a-InGaZnO4, O atom (bonded to 2 In and 1 Ga at 1.83 to 2.18 Å), undefected host, quenched structure no. 8; HSE06 on r2SCAN geometries (remark: such values missed their lab check; a learned potential made the glass); ¹⁷O quadrupolar coupling constant C_Q 5.93 MHz